Within HSE06 hybrid DFT, orthorhombic TiTa<sub>2</sub>Ge<sub>2</sub>Si<sub>4</sub> (C222, orthorhombic) (remark: doubtful: it includes the strain energy of another functional's geometry) is found to have an enthalpy of formation of -0.5 eV atom⁻¹.
triclinic Sb<sub>2</sub>SnSe<sub>5</sub> (P1, triclinic) was studied in SCAN+rVV10, where its enthalpy of formation equals -0.2 eV atom⁻¹.
tetragonal MgCd<sub>2</sub>STe<sub>2</sub> (I-4m2, tetragonal) was studied in DFT (PBEsol), where its enthalpy of formation equals -0.6 eV atom⁻¹.
trigonal Ba<sub>3</sub>Zr<sub>2</sub>PbO<sub>9</sub> (P-3m1, trigonal) was studied in LAK (remark: doubtful: it includes the strain energy of another functional's geometry), where its enthalpy of formation equals -3.1 eV atom⁻¹.
tetragonal Pd<sub>2</sub>Au<sub>2</sub>Zn (I4/mmm, tetragonal) was studied in r²SCAN-L, where its enthalpy of formation equals -0.3 eV atom⁻¹.
Within DFT (PBEsol), rhombohedral Mg<sub>2</sub>InN (R-3m, rhombohedral) is found to have an enthalpy of formation of -0.5 eV atom⁻¹.
Within HSE06 hybrid DFT, tetragonal La<sub>3</sub>InO (P4/mmm, tetragonal) is found to have an enthalpy of formation of -1.3 eV atom⁻¹.
Within r²SCAN+D3(BJ), trigonal PtVTe<sub>3</sub>S (P3m1, trigonal) is found to have an enthalpy of formation of -0.5 eV atom⁻¹.
Within DFT-LDA, orthorhombic Pb<sub>3</sub>SnTe<sub>4</sub> (Cmmm, orthorhombic) (remark: doubtful: it includes the strain energy of another functional's geometry) is found to have an enthalpy of formation of -0.3 eV atom⁻¹.
Within HSE06 hybrid DFT, monoclinic Rb<sub>2</sub>HfF<sub>4</sub>Cl<sub>2</sub> (C2/m, monoclinic) is found to have an enthalpy of formation of -3.1 eV atom⁻¹.
Within r²SCAN+D3(BJ)-ATM, high-temperature tetragonal NbPO<sub>5</sub> (remark: doubtful: it includes the strain energy of another functional's geometry) is found to have an enthalpy of formation of -2.7 eV atom⁻¹.
Within MACE-MPA-0 (machine-learned potential), orthorhombic RbAu<sub>2</sub>PTe<sub>4</sub> (I222, orthorhombic) is found to have an enthalpy of formation of -0.2 eV atom⁻¹.
Within SG4, trigonal Cu<sub>2</sub>ZrAs<sub>2</sub> (P-3m1, trigonal) is found to have an enthalpy of formation of -0.5 eV atom⁻¹.
BaLaZn2Sb2 (P-3m1) was studied in WC, where its enthalpy of formation equals -0.7 eV atom⁻¹.
triclinic MgZnSn<sub>2</sub>P<sub>3</sub>Sb (P1, triclinic) was studied in r2SCAN meta-GGA, where its enthalpy of formation equals -0.3 eV atom⁻¹.
CuAgIn2S2Se2 (P1) was studied in MACE-MPA-0 (machine-learned potential), where its enthalpy of formation equals -0.4 eV atom⁻¹.
Within HSE06 hybrid DFT, tetragonal Ag<sub>4</sub>InGaO<sub>8</sub> (I-4, tetragonal) is found to have an enthalpy of formation of -0.3 eV atom⁻¹.
tetragonal BaIr<sub>2</sub>As<sub>2</sub> (I4/mmm, tetragonal) was studied in SCAN+rVV10, where its enthalpy of formation equals -0.8 eV atom⁻¹.
Within PET-OMat-S (machine-learned potential), SrCa2Ga (P4/mmm) is found to have an enthalpy of formation of -0.2 eV atom⁻¹.
Within DFT-LDA, hexagonal Sc<sub>2</sub>N (P6<sub>3</sub>mc, hexagonal) is found to have an enthalpy of formation of -1.6 eV atom⁻¹.
Within vdW-DF2, tetragonal BaCuGe<sub>3</sub> (I4mm, tetragonal) is found to have an enthalpy of formation of -0.3 eV atom⁻¹.
orthorhombic WZr<sub>2</sub>TiN<sub>2</sub> (Amm2, orthorhombic) was studied in AM05 (remark: doubtful: it includes the strain energy of another functional's geometry), where its enthalpy of formation equals -1.1 eV atom⁻¹.
Within HSE06 hybrid DFT, trigonal TaHfMo<sub>4</sub> (P-3m1, trigonal) (remark: doubtful: it includes the strain energy of another functional's geometry) is found to have an enthalpy of formation of 0.0 eV atom⁻¹.
Within DFT (PBEsol), trigonal NiTiAl<sub>2</sub> (P3m1, trigonal) is found to have an enthalpy of formation of -0.2 eV atom⁻¹.
trigonal Cd<sub>3</sub>Zn<sub>3</sub>S<sub>5</sub>Se (P3m1, trigonal) was studied in r2SCAN meta-GGA, where its enthalpy of formation equals -0.9 eV atom⁻¹.
Within DFT (PBEsol), orthorhombic Mg<sub>2</sub>ZnO<sub>3</sub> (Immm, orthorhombic) is found to have an enthalpy of formation of -2.3 eV atom⁻¹.
Within r2SCAN meta-GGA, orthorhombic HfNb<sub>2</sub>Rh<sub>6</sub>Zn<sub>3</sub> (Immm, orthorhombic) is found to have an enthalpy of formation of -0.7 eV atom⁻¹.
Within vdW-DF-cx, cubic K<sub>2</sub>LiSb (F-43m, cubic) is found to have an enthalpy of formation of -0.5 eV atom⁻¹.
Within r2SCAN meta-GGA, monoclinic ordered Sr<sub>0.25</sub>Ca<sub>0.75</sub>Ge (Cm, monoclinic) is found to have an enthalpy of formation of -0.7 eV atom⁻¹.
tetragonal CsAgHgSe<sub>2</sub> (I-4m2, tetragonal) was studied in LAK, where its enthalpy of formation equals -0.6 eV atom⁻¹.
Within r2SCAN meta-GGA, rhombohedral KIrSe<sub>2</sub> (R3m, rhombohedral) is found to have an enthalpy of formation of -0.8 eV atom⁻¹.
rhombohedral Nb<sub>2</sub>AlC (R3m, rhombohedral) was studied in r2SCAN meta-GGA, where its enthalpy of formation equals -0.6 eV atom⁻¹.